- η2-AlCu in C2/m: DFT (LDA) (remark: doubtful) density of states within about 0.4 eV of the Fermi level 0.196 states/eV per atom
- ZrGe2N4 in R3m: DFT (LDA) calculated widest gap near the Fermi level 0.904 eV, calculated gap between filled and empty levels 0.904 eV
- L10 NbIr, zirconium substitutional on iridium, 1 in 16: DFT (r2SCAN) substitution energy 1.36 eV
- Ca4SiGeO8 in Cmmm, #65: PBE0 calculated band gap 6.62 eV